Crystal & Space group & System & Theory & Remark & ⁶⁹Ga isotropic hyperfine coupling [MHz] & ⁶⁹Ga anisotropic hyperfine parameter b (A∥ = a + 2b) [MHz] \\
\hline
wurtzite GaN & P63mc, #186 & defect pair of substitutional Ca on the Ga site and substitutional Mn on the Ga site, charge +1, spin 1, about Cs symmetry, nucleus: Ga with 4 N at 1.93 to 2.07 Å, 3.17 Å from the atom with the most spin & r2SCAN on HSE06 geometries & the isotropic part lacks core polarization; in a test radical the isotropic part was over 25% off the all-electron value & 26.6 & 1.76 \\